Mn₂Mo₃O₈ (space group P6₃mc), r2SCAN+U relaxed structure / PBE0 / calculated least direct gap 3.40 eV